Computed values

r2SCAN predicts that an O atom (bonded to 3 Ga; 2.73 Å from the defect) at an O vacancy (charge +2; the missing O was bonded to 1 In, 1 Ga and 1 Zn; nearest metals Ga at 2.2 Å, In at 2.3 Å, Zn at 2.3 Å, Zn at 2.7 Å and Zn at 3.2 Å) in InGaZnO4 (amorphous, quench rate = 3 K/ps) (remark: not checked against measurements; a learned potential made the glass; without the cell's charged background, about 0.2 eV higher per unit of positive charge; with the core hole its sign may differ) has an initial-state O 1s binding energy relative to the average for oxygen in the defect-free film of 0.75 eV and an initial-state O 1s core-level binding energy shift relative to the same atom in the defect-free structure of 0.42 eV.